Task: estimate the DFT-PBEsol result for the (100) surface plane of silver indium gallium selenide Ag₂InGaSe₄ (I-4) (6.0 Å thick layer).
Answer: electron affinity 4.93 eV

Q: What does HSEsol give for a zinc-blende indium(III) nitride(110) slab (5.4 Å thick layer)?
A: The electron affinity is 4.60 eV.
When InN (P63mc) is measured, the electron affinity is 5.8 eV (approximate value).